Computed values

Compound	Space group	System	Method	Theoretical minimum direct energy gap [eV]	observed
rhombohedral Al4C3	R-3m	+2% uniaxial strain along [0001]	HSEsol	2.887	-
Pb2LaTaO6	Pmm2	-	DFT-HSE06	3.066	-
SrTiO3	Amm2	-	GW (G0W0 from PBE)	3.986	SrTiO3 (Pm-3m): smallest direct gap 3.74 eV (photoelectrolysis quantum efficiency)
delafossite CuRhO2	R-3m	+1.5% biaxial strain in the (0001) plane	DFT-PBEsol	1.069	-
YInAlN3	Imm2	at 16 GPa	WC	1.719	-
KCu3O2	R-3m	-	DFT-HSE06	3.015	-
ordered ZnS0.5Se0.5	P-4m2	-	HSE06@PBE	2.507	-
SnSSe	P3m1	+2.4% uniaxial strain along [1-100]	SCAN	1.185	-
InAl2PAs2	Imm2	+1.2% biaxial strain in the (010) plane	DFT-PBE	1.166	-
As2O5	Fdd2	-	HSE06@PBE	4.046	-
Al2SeS	P-6m2	+4.5% biaxial strain in the (0001) plane	r2SCAN+D4	1.956	-
Pb2HfSnO6	Pmm2	+2% biaxial strain in the (010) plane	HSE06@PBE	3.883	-